amorphous SiO2 with 4.1 OH/nm², reaction O-H* + Ru(EtCp)2 → O-Ru(EtCp)* + EtCpH (Ru(EtCp)2 = bis(ethylcyclopentadienyl)ruthenium) at a full inhibitor layer of acetylacetone (enol) (bound by Hacac → C5H7O2* + H*; 0.7 per nm²), surface cell area 1.45 nm² by HSE06-D3(BJ)//r2SCAN+rVV10 (remark: not checked against measurements; one patch of a glass that a learned potential made; the slab has a lower form) → transition-state energy (relative to the separated reactants) 1.01 eV, activation barrier (from the adsorbed state) 2.16 eV, reaction energy (from the separated reactants to the adsorbed products) -0.08 eV, reaction energy (from the separated reactants to the separated products) 1.89 eV